When Ta3Ge2 (P4/mbm) is calculated with r²SCAN, the bulk modulus K is 205 GPa.

When a (12-32)-oriented surface of alpha-SnTe is calculated with r²SCAN, the surface formation energy is 0.2 J/m2.

When a (110)-oriented surface of spiroffite (Mn2Te3O8) is calculated with r²SCAN, the ionization potential (IP) is 4.8 eV.

We ran HSE on rubidium terbium silver telluride (RbTb2Ag3Te5) (#63) (remark: 4f levels left out) and found that its computed band gap is 1.5 eV.